Calculated properties

Crystal & Space group & System & Method & Remark & Result \\
\hline
MoCo2Al & P4/mmm & (110) surface, 3.8 Å film & PET-OMat-S (machine-learned potential) & - & E$_{surf}$ 2.40 J m-2 \\
SnSr$_{4}$S$_{5}$ & I4/m & - & vdW-DF2 & - & formation energy from the elements -2.24 eV atom⁻¹ \\
AgPdSrSi$_{2}$ & I$\bar{4}$m2 & - & PET-OMat-S (machine-learned potential) & without LO-TO splitting & highest Γ-point phonon frequency 351 cm-1 \\
NiPtBa$_{6}$ & P$\bar{3}$1c & (10$\bar{1}$0) slab, slab thickness = 13.2 Å & HSE & - & average DOS within approximately ±0.2 eV of the Fermi level 0.680 states/eV per atom \\